formula  space group  case  method  remark  result
trigonal Nb3Si5C8  P3m1  -  AM05  -  electronic density of states near the Fermi level (within about 0.4 eV) 0.350 states/eV per atom
TiRh4ZnCdAl  P4mm  +3% uniaxial strain along [001]  r²SCAN  -  electronic density of states near the Fermi level (within about 0.4 eV) 0.292 states/eV per atom; E_strain 6.129 meV/atom; uniaxial tensile stress (negative in compression) 4.426 GPa
orthorhombic TiZnCu2S2Se2  Aem2  -  GGA-PBEsol  -  electronic density of states near the Fermi level (within about 0.4 eV) 0.465 states/eV per atom; ΔE vs. Fmm2 order 63.01 meV/atom
Mo2CoPtAl8  R3  -1.5% biaxial strain in the (10-10) plane  vdW-DF-cx  -  electronic density of states near the Fermi level (within about 0.4 eV) 0.385 states/eV per atom
monoclinic C18H8N4Te2  C2/m  +2% biaxial strain in the (001) plane, other dimensions held  rVV10  -  electronic density of states near the Fermi level (within about 0.4 eV) 0.150 states/eV per atom; E_strain 1.083 meV/atom; average in-plane stress (tensile positive) 0.696 GPa
rhombohedral Ti2WZr2C5  R-3m  R-3m order with 25% unlike pairs  r²SCAN  -  electronic density of states near the Fermi level (within about 0.4 eV) 0.228 states/eV per atom; relative energy taking the R-3m atomic ordering with 0% unlike-species pairs as zero 6.011 meV/atom
PuAl3  Pm-3m  +4.5% biaxial strain in the (001) plane  vdW-DF-cx+SOC  -  electronic density of states near the Fermi level (within about 0.4 eV) 1.162 states/eV per atom; maximum site-projected spin moment 4.683 Bohr magnetons; maximum absolute m_orb over all atomic sites 1.978 Bohr magnetons
CrPdNi6  P4/mmm  -  optPBE-vdW  -  electronic density of states near the Fermi level (within about 0.4 eV) 1.522 states/eV per atom; maximum site-projected spin moment 1.067 Bohr magnetons
Al2IrCrO8  Cmmm  -  r²SCAN  -  electronic density of states near the Fermi level (within about 0.4 eV) 0.303 states/eV per atom; spin polarisation of the electronic states near the Fermi level 46.65 %; maximum site-projected spin moment 1.897 Bohr magnetons
Ti3Re8Al  P3m1  -3% biaxial strain in the (0001) plane  r²SCAN  doubtful: the average over energy may be far from the value at the Fermi level itself, and can even change the other way  electronic density of states near the Fermi level (within about 0.4 eV) 0.727 states/eV per atom
orthorhombic Fe13Ba2O22  Cmce  -  r²SCAN  -  electronic density of states near the Fermi level (within about 0.4 eV) 0.244 states/eV per atom; spin polarisation of the electronic states near the Fermi level 4.51 %; maximum site-projected spin moment 4.027 Bohr magnetons
tetragonal Ag2Au2Ti7Zr  I4mm  +0.75% biaxial strain in the (001) plane  LAK  -  electronic density of states near the Fermi level (within about 0.4 eV) 0.605 states/eV per atom
Ir4Mn  C2/m  at 4 GPa  vdW-DF-C09  -  electronic density of states near the Fermi level (within about 0.4 eV) 0.936 states/eV per atom; maximum site-projected spin moment 1.980 Bohr magnetons
triclinic Sn3In3Pd4  P-1  -  HSE06  -  electronic density of states near the Fermi level (within about 0.4 eV) 0.298 states/eV per atom
monoclinic Al2Ga3InMn6  Cm  -  LDA  -  electronic density of states near the Fermi level (within about 0.4 eV) 0.607 states/eV per atom; spin polarisation of the electronic states near the Fermi level -32.44 %; maximum site-projected spin moment 2.331 Bohr magnetons
tetragonal SnVTi2  P42/mmc  -  HSE06  -  electronic density of states near the Fermi level (within about 0.4 eV) 0.549 states/eV per atom; maximum site-projected spin moment 2.320 Bohr magnetons
monoclinic MnFe2  C2/m  +1.5% uniaxial strain along [010]  GGA-PBEsol  -  electronic density of states near the Fermi level (within about 0.4 eV) 1.171 states/eV per atom; maximum site-projected spin moment 1.424 Bohr magnetons; E_strain 1.825 meV/atom; uniaxial tensile stress (negative in compression) 3.824 GPa
CaEu2Al6Ge6  P-31m  -  GGA-PBEsol  -  electronic density of states near the Fermi level (within about 0.4 eV) 1.062 states/eV per atom; spin polarisation of the electronic states near the Fermi level 87.12 %; maximum site-projected spin moment 6.511 Bohr magnetons
monoclinic Ni3Pt4Mn2Fe3  P2/m  -  GGA-PBEsol  not the ground state  electronic density of states near the Fermi level (within about 0.4 eV) 1.061 states/eV per atom; spin polarisation of the electronic states near the Fermi level -6.56 %; maximum site-projected spin moment 3.053 Bohr magnetons
tetragonal Bi3S3Te2  I4/mmm  -  r²SCAN-L  -  electronic density of states near the Fermi level (within about 0.4 eV) 0.498 states/eV per atom
monoclinic Ni8Pt4Co  C2/m  -  r²SCAN  -  electronic density of states near the Fermi level (within about 0.4 eV) 1.076 states/eV per atom; spin polarisation of the electronic states near the Fermi level -68.56 %; maximum site-projected spin moment 2.036 Bohr magnetons
monoclinic Al4Ga2N5As  Cm  -  GGA-PBEsol  -  electronic density of states near the Fermi level (within about 0.4 eV) 0.071 states/eV per atom
monoclinic InAg2SeS2  Cc  -  r²SCAN  -  electronic density of states near the Fermi level (within about 0.4 eV) 0.481 states/eV per atom
orthorhombic PdNbSi  Pnma  +2% uniaxial strain along [100]  r²SCAN+D3(BJ)+SOC  -  electronic density of states near the Fermi level (within about 0.4 eV) 0.512 states/eV per atom; E_strain 3.608 meV/atom; uniaxial tensile stress (negative in compression) 3.876 GPa
VMo2TaSe8  P3m1  -  rev-vdW-DF2  -  electronic density of states near the Fermi level (within about 0.4 eV) 0.327 states/eV per atom; spin polarisation of the electronic states near the Fermi level -9.52 %; maximum site-projected spin moment 0.858 Bohr magnetons
CuNiSnSe4  Imma  -  r²SCAN  -  electronic density of states near the Fermi level (within about 0.4 eV) 0.399 states/eV per atom
cubic copper dibromide (CuBr2)  Pa-3  -  r²SCAN  -  electronic density of states near the Fermi level (within about 0.4 eV) 0.688 states/eV per atom; spin polarisation of the electronic states near the Fermi level -46.16 %
trigonal SnHf3S5Te3  P3m1  -  HSEsol  -  electronic density of states near the Fermi level (within about 0.4 eV) 0.171 states/eV per atom
hexagonal manganese(III) iodide (MnI3)  P63/mcm  spins up-down-up-down  BEEF-vdW  -  electronic density of states near the Fermi level (within about 0.4 eV) 0.807 states/eV per atom; maximum site-projected spin moment 3.865 Bohr magnetons; energy difference ΔE with respect to the FM-initialised solution 17.99 meV per Mn atom
Rh3Ni3Ru2Al8  P4/mmm  P4/mmm order with 67% unlike pairs  GGA-PBEsol  -  electronic density of states near the Fermi level (within about 0.4 eV) 0.379 states/eV per atom; relative energy taking the P4/mmm atomic ordering with 50% unlike-species pairs as zero 12.16 meV/atom
tetragonal AlPt12Mo3  P4/mmm  -  HISS  -  electronic density of states near the Fermi level (within about 0.4 eV) 0.410 states/eV per atom; spin polarisation of the electronic states near the Fermi level 46.53 %; maximum site-projected spin moment 1.961 Bohr magnetons
trigonal ZrW3S7Te  P3m1  +1.6% biaxial strain in the (0001) plane  rev-vdW-DF2  -  electronic density of states near the Fermi level (within about 0.4 eV) 0.177 states/eV per atom; E_strain 7.114 meV/atom; average in-plane stress (tensile positive) 3.593 GPa